Within HSE06, AuCu2Zn (P4/mmm) is found to have a density of states within about 0.2 eV of the Fermi level of 0.275 states/eV per atom and a mean Fermi velocity of 10.67 10⁵ m/s.